First-principles data

With DFT-r2SCAN, we obtain for a single O$_2$ molecule in an interstitial position in low-density (5.53 g/cm³) amorphous InGaZnO$_4$ (E$_F$ = E$_{CBM}$, with respect to O$_2$(g), site bordering a void, geometry at charge 0: spin-triplet O$_2$, both O atoms without metal bonds) (remark: a learned potential made the glass; not checked against measurements, and a related check on crystals missed; without dispersion; one site in one model) a formation energy (charge -1) of -0.78 eV.

Calculations on the reaction SiMe2(NMe2)2 → SiMe2(NMe2)* + NMe2* (with further changes of bonds; SiMe2(NMe2)2 = bis(dimethylamino)dimethylsilane) on model native oxide of Cu: Cu$_2$O(100), bridging OH coverage 5.6 per nm² (surface cell area 1.43 nm², p = 10 Pa) with transition-state theory on rev-vdW-DF2//r2SCAN+rVV10 (remark: this method missed its lab check on sticking probabilities; other bonds change too; the saddle covers only part of the step; with estimated vibrations) yield a log10 of the net rate per site in s⁻¹, ignoring competing reactions (150 °C) of -12.8, a log10 of the net rate per site in s⁻¹, ignoring competing reactions (250 °C) of -11.0, a log10 of the net rate per site in s⁻¹, ignoring competing reactions (350 °C) of -9.7 and a log10 of the net rate per site in s⁻¹, ignoring competing reactions (450 °C) of -8.8.

With HISS, we obtain for an O vacancy near the interface of HfO$_2$/SiO$_2$ on Si(001) (0.3 Å into the Si from interface 1, the upper (001) face of Si against SiO2, total charge 0, reaction: Si-Si + H2 → Si-H + H-Si) (remark: one path at one site in one model; not checked against measurements) a forward barrier of 2.54 eV, a reverse barrier of 1.76 eV and a reaction energy (final less initial state) of 0.78 eV.

Calculations on the band of the antisymmetric deformation of SiH3 bonded to Ge (4 modes per cell) at the reacting site after the step Si2H6(g) → SiH3* + SiH3* (at two bonded surface atoms (bare Ge and bare Ge)) on H/Si(110) (H-capped everywhere but the reacting site) (supercell cross-section 1.3 nm²) with DFT-PBEsol (remark: not checked against measurements; the product may have lower forms; rough, from few k-points) yield an infrared intensity (per cell, summed over both in-plane directions) of 320 km/mol.

With DD-PBE0, we obtain for two H at a single O vacancy site in amorphous In Ga oxide with In and Ga in the atomic ratio 1:5 (E$_F$ at the CBM, chemical potentials referenced to ½O$_2$ and ½H$_2$) (remark: a learned potential made the glass; not checked against measurements) a standard deviation over sites of the formation energy (charge +2) of 0.53 eV and a standard deviation over sites of the formation energy (charge 0) of 0.20 eV.

With DFT (LDA), we obtain for wurtzite AlN with Mg on 25% of the cation sites and Hf on 25% of the cation sites (stress-free, one quasi-random Al24Mg12Hf12N48 cell, single domain) (remark: the same calculation in r2SCAN+rVV10 missed its lab check; uncertain, as one strain is very soft) a piezoelectric constant d33 of 84.6 pm/V, a piezoelectric constant d31 of -29.4 pm/V and a piezoelectric constant d15 of -2.6 pm/V.

With scalar-relativistic MP2, we obtain for an isolated pair of neutral Zn and Sr atoms (lowest electronic state found, classical scattering by the repulsive part of the potential, by centre-of-mass energy) (remark: not checked against measurements; less sure, as one determinant describes the pair poorly) a momentum-transfer cross section (at 100 eV) of 4.09 Å², a momentum-transfer cross section (at 300 eV) of 2.48 Å², a momentum-transfer cross section (at 1000 eV) of 1.39 Å² and a momentum-transfer cross section (at 3000 eV) of 0.731 Å².

Calculations on the dissociation of gas-phase GeF$_4$(OH$_2$) on electron capture into neutral F and a loose fragment complex of overall formula GeF$_3$(OH$_2$)⁻ with ωB97M-V//ωB97X-D3(BJ) (remark: not checked against measurements) yield a thermochemical threshold energy at 0 K of 1.15 eV.

With DFT-r2SCAN, we obtain for ZnO (hexagonal, P63mc) with 2.78% Zr occupancy on the Zn site (1.2×10²¹ cm⁻³) (regularly spaced neutral dopants, constrained to the pristine r2SCAN cell, no SO coupling) (remark: not checked against measurements) a Fermi level above the conduction band edge (undoped host with as many electrons in rigid bands) of 1.677 eV and a density of states at the Fermi level (undoped host with as many electrons in rigid bands) of 3.1e+21 per eV per cm³.

Calculations on hexagonal wurtzite AlN having Be on 6.25% of its cation sites and compensating vacancies on 2.08% of its N sites (zero pressure, one Al$_{45}$Be$_3$N$_{47}$ SQS, single-domain state) with r2SCAN+rVV10 yield a clamped-ion piezoelectric constant e33 of -0.39 C/m², an internal-strain part of the piezoelectric constant e33 of 1.91 C/m² and a clamped-ion elastic constant C33 of 459 GPa.

With r2SCAN+rVV10//rev-vdW-DF2, we obtain for the reaction Ta((CH3)3CN)(N(CH3)2)(NH2)* + H* → Ta((CH3)3CN)(NH2)* + HN(CH3)2* on N-terminated ε-TaN(10-11) (remark: this method puts whole depositions too far uphill) a reaction energy (each species adsorbed separately) of 0.91 eV.

With transition-state theory on r2SCAN+rVV10, we obtain for the reaction O-H* + AlMe2(OiPr) → O-AlMe(OiPr)* + CH4 (AlMe2(OiPr) = isopropoxodimethylaluminium) at a full inhibitor layer of (dimethylamino)trimethylsilane (bound by SiMe3(NMe2) + H* → SiC3H9* + C2H7N; 2.7 per nm²), less one molecule per cell, on a-Al$_2$O$_3$ slab with 7.2 surface OH per nm² (surface cell area 1.11 nm², p = 10 Pa) (remark: not checked against measurements; one patch of a glass that a learned potential made; the slab has a lower form; with estimated vibrations) a log10 of the net rate per site in s⁻¹, ignoring competing reactions (150 °C) of 4.4, a log10 of the net rate per site in s⁻¹, ignoring competing reactions (250 °C) of 4.3 and a log10 of the net rate per site in s⁻¹, ignoring competing reactions (350 °C) of 4.3.

With CCSD(T)//ωB97X-D3(BJ), we obtain for the gas-phase dissociative ionization e⁻ + MoO2(OMe) → MoO(OMe)⁺ + O + 2 e⁻ (remark: not checked against measurements; some of this molecule's thresholds have a large triples correction) a thermochemical threshold energy at 0 K of 14.12 eV.

Calculations on the initial uptake of MoOCl4 after the inhibitor (dimethylamino)trimethylsilane (100 Pa; a layer with a one-molecule gap in each cell wherever it stays) on bare TiN(100) versus amorphous SiO$_2$ with 4.1 OH per nm² (gas-phase precursor at a pressure of 10 Pa) with transition-state theory on r2SCAN+rVV10 (no better than guessing on published processes) (remark: this method missed its lab check on sticking probabilities; first steps on ideal surfaces, not a film's selectivity; one patch of a glass that a learned potential made; the slab has a lower form; this approach missed its lab check on selectivity) yield a log10 of the uptake rate on TiN(100) over that on SiO2 (250 °C) of 7.3.

Calculations on a C atom (in C4F5; bonded to F and 2 C, and to Si of the surface) of reacted hexafluorobutadiene (split into C4F5 (on Ni and Si) and F (on Si)) on bare (010) surface of NiSi (space group Pnma, b < a and b < c) (surface coverage 0.89 nm⁻²) with r2SCAN ΔSCF on r2SCAN+rVV10 geometries (remark: its lab check passed, but had no case like this; the thin slab distorts; the surface is metastable, as it has a lower form; other products may be lower) yield a core-level C 1s binding energy (from the Fermi level, calibrated to one measured line) of 285.73 eV.

With ωB97M(2)//PBE0-D3(BJ), we obtain for the gas-phase reaction SnMe3(NHEt) → SnMe3 + NHEt (remark: not checked against measurements) a bond dissociation enthalpy at 298 K of 298.8 kJ/mol.

Calculations on near-interfacial V_O defect with one F atom added, a-SiO$_2$ on a-InGaZnO$_4$, model #2 (0.5 Å from interface 2 on the amorphous SiO$_2$ side) with DFT-r2SCAN (remark: one site in one model; includes a wider rearrangement of the stack; not checked against measurements) yield a binding energy (positive if bound) relative to a free F atom (charge +1 before and after) of 6.92 eV, a binding energy (positive if bound) relative to a free F atom (Fermi level at the VBM of amorphous InGaZnO4) of 4.68 eV, a binding energy (positive if bound) relative to a free F atom (Fermi level at mid-gap of amorphous InGaZnO4) of 5.44 eV and a binding energy (positive if bound) relative to a free F atom (Fermi level at the CBM of amorphous InGaZnO4) of 6.19 eV.

Calculations on a substitutional vanadium impurity at the Si site in MoSi$_2$ [I4/mmm] with DFT-r2SCAN (remark: not checked against measurements) yield a formation energy relative to that of V's most stable site (extreme Mo-rich limit, where a native defect costs no energy) of 0.00 eV, a formation energy relative to that of V's most stable site (extreme Si-rich limit, where a native defect costs no energy) of 6.99 eV and a formation energy relative to that of V's most stable site (chemical potentials midway between their two extremes) of 2.57 eV.

With HSE06 (partly with r2SCAN force constants) + T-matrix and Boltzmann transport, we obtain for the Li interstitial in zinc-blende Ge$_{0.5}$Si$_{0.5}$ (ordered structure, +1 charge state, electron-phonon scattering neglected) (remark: the same calculation in r2SCAN missed its lab check on dopants that give free carriers; the real, disordered material conducts heat much less well) a threshold defect concentration (lowering the lattice thermal conductivity at 300 K by 10%) of 5.2e+19 cm⁻³.

With r2SCAN+rVV10, we obtain for Co(CO)3(NO) adsorbed on bare Cu(111) (0.88 nm² cell) a molecular adsorption energy (negative if bound) of -1.11 eV.

With r2SCAN+rVV10//rev-vdW-DF2, we obtain for ligand dissociation AlH(N(CH$_3$)$_3$)* → AlH* + N(CH$_3$)$_3$* on the Al/Co-terminated (110) facet of CoAl (remark: this method puts whole depositions too far uphill; the slab's lower magnetic state isn't used) a reaction energy (each species adsorbed separately) of 0.81 eV.

Calculations on IrSi [Pnma] with PBEsol + non-self-consistent spin-orbit coupling on rescaled r2SCAN geometries (remark: not checked against measurements) yield a bulk ballistic conductance per area at 300 K (along [001]) of 0.313 ×10¹⁵ S/m².

With ωB97M-V//ωB97X-D3(BJ), we obtain for the gas-phase dissociation Ru(EtCp)(dmpd)⁺ → Ru(dmpd)⁺ + EtCp (dmpd: 2,4-dimethylpentadienyl) (remark: not checked against measurements) a dissociation energy at 0 K of 4.45 eV.

Calculations on isolated Al atom on defective free-standing ML 1T-PtS$_2$ (one V_S, upper S sublayer) with r2SCAN+rVV10 (remark: not checked against measurements; may not be converged; assumes that the spin changes freely) yield a barrier to pass through the sheet from where it lands (from above) of 2.21 eV and a barrier to pass through the sheet from where it lands (from below) of 0.43 eV.

With HSE06 on r2SCAN geometries, we obtain for amorphous SiBCN with 8% H and one added In atom (Fermi level in the centre of the gap) (remark: not checked against measurements; the glass is a bond-switching model; the guest binds to a flaw of the glass in some cells) a most stable charge state of 1 e.

With r2SCAN on r2SCAN+rVV10 geometries, we obtain for a Ge atom (bonded to 2 Cl, and to O of the surface) of intact adsorbed GeCl2 on SiO$_2$(101) (α-cristobalite, single SiOH: 4.9 nm⁻²) (surface coverage 0.61 nm⁻²) a Bader charge of Ge (ground state) of 1.17 e, a Bader charge of Ge (with the core hole, counting its charge) of 1.50 e and an adsorbate's gain of Bader electrons with the core hole (which overstates the charge transfer) of 0.18.

Calculations on interstitial N in TiAl3 [I4/mmm] (most stable site, N next to 4 Al and 2 Ti) with DFT-r2SCAN yield a shortest N-Al distance of 1.97 Å, a shortest N-Ti distance of 1.99 Å and a distance of N from the nearest ideal Ti site of 1.91 Å.

With RPBE on rescaled r2SCAN geometries, we obtain for an excess chlorine atom in a-MoN (ensemble average over cells, strongest binding site half occupied when equilibrated with ideal Cl$_2$ gas) (remark: not checked against measurements; a site's energy may be too low, if the glass itself settled; a most stable site has a host atom moved to another place, and a lower one may have been missed; the glass itself settled at a site, which makes this unsure; a learned potential made the glass) a log10 of the gas pressure in bar (25 °C) of 6.2, a log10 of the gas pressure in bar (100 °C) of 6.8 and a log10 of the gas pressure in bar (400 °C) of 7.8.

Calculations on the reaction Si-O + H2O → Si-OH + H-O of one molecule with one Si-O bond in amorphous La2Si2O7 (at one 1.59 Å bond picked for a low transition state, with the attacked Si bonded to 4 O, and the leaving O to 1 Si and 2 La at angles of 105° and 141° to the bond) with PBE0-D3(BJ) on r2SCAN+rVV10 geometries (remark: a learned potential made the glass; the attacked bond doesn't fully break) yield a theoretical gap of the cell at Γ (in the product) of 7.00 eV.

With r2SCAN+rVV10//rev-vdW-DF2, we obtain for the surface reaction CH$_2$CCH$_2$(ads) → CH$_2$CCH(ads) + H(ads) on the Mo/N-terminated (001) plane of β-Mo$_2$N (remark: not checked against measurements) a reaction energy (each species adsorbed separately) of 0.04 eV.

With B2GP-PLYP-D3(BJ)//ωB97X-D3(BJ), we obtain for the gas-phase dissociative electron attachment e⁻ + SiCpCl → SiCp + Cl⁻ (remark: not checked against measurements) a thermochemical threshold energy at 0 K of 0.99 eV.

Calculations on Pca21-phase ZrO$_2$ with tin on 6.25% of its cation sites and charge-uncompensated vacancies on 1.56% of its O sites (zero pressure, one Zr$_{30}$Sn$_2$O$_{63}$ SQS) with r2SCAN+rVV10 yield an effective coordination number of Sn of 5.8, a mean bond length of Sn of 2.198 Å, an effective coordination number of Zr of 6.6, a mean bond length of Zr of 2.143 Å, an effective coordination number of O of 3.4 and a mean bond length of O of 2.143 Å.